Calculated properties

| formula | symmetry | system | method | remark | result | measured |
|---|---|---|---|---|---|---|
| ZrTiO4 | I-4m2 | (100) surface, 7.8 Å film | DFT-LDA | doubtful: it includes the strain energy of another functional's geometry | specific surface energy 0.88 J m-2 | - |
| calcium nitride hydride (Ca$_{2}$NH) | P$\bar{3}$m1 | (11$\bar{2}$0) surface plane, t$_{film}$ = 3.5 Å | MACE-MPA-0 (machine-learned potential) | - | specific surface energy 0.65 J m-2 | - |
| Ti3MoSi2C6 | C2 | - | DFT (PBEsol) | - | formation energy 0.07 eV atom⁻¹ | - |
| tungsten phosphide (WP) | P$\bar{6}$m2 | (11$\bar{2}$0) surface plane, t$_{film}$ = 6.4 Å | DFT (PBEsol) | - | specific surface energy 2.59 J m-2 | - |
| Cs2NaBr3 | P-3m1 | (11-20) surface, 9.5 Å film | DFT (PBE) | - | ionization potential (IP) 5.51 eV | - |
| Co2Ag | I4/mmm | (110) surface, 3.8 Å film | DFT (PBEsol) | - | density of states within about 0.2 eV of the Fermi energy 1.229 states/eV per atom; spin polarization near E$_{F}$ -79.46 %; maximum site-projected spin moment 1.866 Bohr magnetons | - |
| NiCu$_{5}$ | P2/m | - | SevenNet-0 (machine-learned potential) | - | average volume per atom 11.5 Å³/atom | - |
| AgPdAl$_{2}$ | Fm$\bar{3}$m | (110) surface plane, t$_{film}$ = 11.1 Å | EAM (force field) | - | specific surface energy 1.07 J m-2 | - |
| lanthanum yttrium oxide (LaYO$_{3}$) | P3m1 | (11$\bar{2}$0) surface plane, t$_{film}$ = 5.7 Å | HSE06@PBE | - | computed band gap 3.83 eV | - |
| TiTaAl$_{2}$ | Pmmm | neutral V$_{\mathrm{Ti}}$, 32-atom supercell, referenced to the pure elements | PET-OMat-S (machine-learned potential) | - | E$_{f}$ 1.91 eV | - |
| 1T-tin(IV) sulfide | - | isolated sheet, 1L | DFT-LDA | - | electron affinity χ 5.41 eV | SnS2 (P-3m1): electron affinity = 4.24 eV |
| ordered Mg$_{0.5}$Zn$_{0.5}$O | Cmmm | - | PET-OMat-S (machine-learned potential) | - | average volume per atom 12.9 Å³/atom | - |